r2SCAN run on tetragonal Os2Al3 (space group I4/mmm), free-standing (101) slab, 3.09 nm thick,, 51 atomic layers, symmetric Al termination, as-cut d_12 = 0.59 Å to the subsurface Al layer (remark: magnetic here, unlike the bulk, perhaps spuriously) finished: relaxed interlayer distance between layers 1 and 2 from the top = 0.311 Å, relaxed interlayer distance between layers 2 and 3 from the top = 0.594 Å, relaxed interlayer distance between layers 3 and 4 from the top = 0.533 Å